{"formula": "tetragonal Al2CuRh", "sg": "P4/mmm", "xc": "PBEsol", "room-temperature resistivity [micro-ohm cm]": 10}